First-principles data

1. barium calcium sulfide Ba2CaS3 (P-3m1, no. 164): DFT-r2SCAN lattice parameter along the a axis 4.363 Å, unit-cell parameter c 10.77 Å, mass per unit volume 3.844 g/cm³, average nearest-neighbor distance ⟨dNN⟩ 3.061 Å, mean interatomic distance between barium and its 6 nearest neighbouring atoms 3.167 Å
2. ordered Sn0.6Ge0.4S2 (P-3m1, no. 164): r2SCAN+rVV10 lattice parameter along the a axis 3.564 Å, unit-cell parameter c 29.67 Å, mass per unit volume 4.181 g/cm³, average nearest-neighbor distance ⟨dNN⟩ 2.510 Å, smallest first-neighbour distance of sulfur 2.457 Å, largest S–ligand distance in the first coordination shell 2.545 Å
3. potassium iridium sulfide KIrS2 (R3m, no. 160), +3% [0001] uniaxial strain: DFT-HSE06 lattice parameter along the a axis 3.662 Å, unit-cell parameter c 21.17 Å, mass per unit volume 5.986 g/cm³, average nearest-neighbor distance ⟨dNN⟩ 2.591 Å, smallest first-neighbour distance of potassium 3.158 Å, largest K–ligand distance in the first coordination shell 4.074 Å
4. BaBiSe3 (C2/m): DFT-HSE06 lattice parameter along the a axis 16.00 Å, lattice constant b 5.783 Å, unit-cell parameter c 8.094 Å, mass per unit volume 5.512 g/cm³, average nearest-neighbor distance ⟨dNN⟩ 2.768 Å, cell angle beta (conventional cell) 110.3 degrees
5. Pb3CdSe4 (C2/m), -1.5% biaxial strain in the (010) plane: DFT-r2SCAN lattice parameter along the a axis 13.97 Å, lattice constant b 4.341 Å, unit-cell parameter c 7.336 Å, mass per unit volume 7.966 g/cm³, average nearest-neighbor distance ⟨dNN⟩ 2.906 Å, smallest first-neighbour distance of lead 2.956 Å
6. calcium silver indium sulfide CaAg2InS4 (I-42m, no. 121): DFT-r2SCAN lattice parameter along the a axis 6.975 Å, unit-cell parameter c 7.268 Å, mass per unit volume 4.686 g/cm³, average nearest-neighbor distance ⟨dNN⟩ 2.546 Å
7. MgAg2Al2 (C2/m): DFT-r2SCAN lattice parameter along the a axis 13.26 Å, lattice constant b 4.454 Å, unit-cell parameter c 3.023 Å, mass per unit volume 5.603 g/cm³, average nearest-neighbor distance ⟨dNN⟩ 2.724 Å, cell angle beta (conventional cell) 102.5 degrees
8. TaNb2SiC4 (P3m1, no. 156), under 4.5 GPa: DFT-r2SCAN lattice parameter along the a axis 3.287 Å, unit-cell parameter c 11.02 Å, mass per unit volume 7.132 g/cm³, average nearest-neighbor distance ⟨dNN⟩ 1.998 Å
9. Pt-Ag-Ga compound Pt2AgGa (I4/mmm, no. 139): DFT-r2SCAN lattice parameter along the a axis 4.092 Å, unit-cell parameter c 7.328 Å, mass per unit volume 15.37 g/cm³, average nearest-neighbor distance ⟨dNN⟩ 2.746 Å
10. NaLi2Zr3Rh3Sn3 (Imm2, no. 44), under 12 GPa: DFT-HSE06 lattice parameter along the a axis 4.461 Å, lattice constant b 13.38 Å, unit-cell parameter c 6.318 Å, mass per unit volume 8.589 g/cm³, average nearest-neighbor distance ⟨dNN⟩ 2.706 Å, smallest first-neighbour distance of sodium 2.747 Å
11. tungsten aluminum silicide W6AlSi (Pm-3, no. 200): DFT-r2SCAN lattice parameter along the a axis 4.942 Å, mass per unit volume 15.93 g/cm³, average nearest-neighbor distance ⟨dNN⟩ 2.536 Å
12. hexagonal diamond Si (P63/mmc), +1% biaxial strain in the (11-20) plane: DFT-HSE06 lattice parameter along the a axis 3.855 Å, unit-cell parameter c 6.393 Å, mass per unit volume 2.283 g/cm³, average nearest-neighbor distance ⟨dNN⟩ 2.358 Å, smallest first-neighbour distance of silicon 2.358 Å, largest Si–ligand distance in the first coordination shell 2.387 Å [observed: unstrained Si (Fd-3m): density 2.33 g/cm³ (bulk); unstrained Si (δ-Si, α-La type, P63/mmc): a = 3.8, c = 6.28 Å (decompressed from β-Si)]
13. Rb2Li2ThO4 (C2/m): DFT-r2SCAN lattice parameter along the a axis 12.79 Å, lattice constant b 3.624 Å, unit-cell parameter c 6.735 Å, mass per unit volume 5.500 g/cm³, average nearest-neighbor distance ⟨dNN⟩ 2.213 Å, cell angle beta (conventional cell) 111.5 degrees
14. ordered Cd0.4Mg0.6S0.4Te0.6 (R3m, no. 160), +1% (0001) biaxial strain: DFT-HSE06 lattice parameter along the a axis 4.424 Å, unit-cell parameter c 53.77 Å, mass per unit volume 4.069 g/cm³, average nearest-neighbor distance ⟨dNN⟩ 2.662 Å, smallest first-neighbour distance of tellurium 2.753 Å, largest Te–ligand distance in the first coordination shell 2.798 Å
15. Gd3ZrO (P-4m2): DFT-PBEsol lattice parameter along the a axis 4.798 Å, unit-cell parameter c 4.792 Å, mass per unit volume 8.717 g/cm³, average nearest-neighbor distance ⟨dNN⟩ 2.595 Å, smallest first-neighbour distance of oxygen 2.396 Å, largest O–ligand distance in the first coordination shell 2.399 Å
16. RbIF (I4/mmm): DFT-HSE06 lattice parameter along the a axis 4.226 Å, unit-cell parameter c 21.01 Å, mass per unit volume 4.094 g/cm³, average nearest-neighbor distance ⟨dNN⟩ 2.668 Å